First-principles data

Cs8Ni3O8 (space group C2/m) by r²SCAN+U+rVV10 shifted to the HSE06 gap => calculated absorption onset energy minus bandgap 0.02 eV, lowest photon energy with direct absorption coefficient α_dir ≥ 10 μm⁻¹ 3.58 eV, direct absorption coefficient at 589 nm 0.00 per μm, limiting efficiency of a 0.5-micrometre-thick solar cell based on the direct absorption spectrum 5.6 %
Y2Ru3Ir (space group R-3m) by r²SCAN => Drude plasma frequency 3.19 eV, v_F,rms 2.99 ×10⁵ m/s, resistivity–mean free path product (ρλ) 17.6 ×10⁻¹⁶ Ω m², lowest Drude plasma frequency 2.65 eV, Drude plasma energy (maximum over directions) 3.42 eV, resistivity scaling figure of merit ρλ for the best axis 15.4 ×10⁻¹⁶ Ω m²
FeVO3 (space group P2_1/c) by r²SCAN+U => bulk/shear modulus ratio 2.78, v_l 7.10 km s⁻¹, shear wave velocity 3.50 km s⁻¹, Debye-averaged speed of sound 3.93 km s⁻¹, T_D 532 K, κ_ph,min 1.6 W m⁻¹ K⁻¹
CsAgPtBr6 (space group P312) by HSE => calculated bandgap 2.14 eV